We ran r2SCAN meta-GGA on PdTe5 (P2/m, no. 10) (shear strain of +3.6% between the [100] and [010] directions) and found that its lowest optical phonon frequency at Γ (imaginary shown as negative) is 48.11 cm-1.
We ran HSE06 hybrid DFT on Ca3HgF8 (Pm-3m, no. 221) and found that its calculated bandgap is 5.30 eV.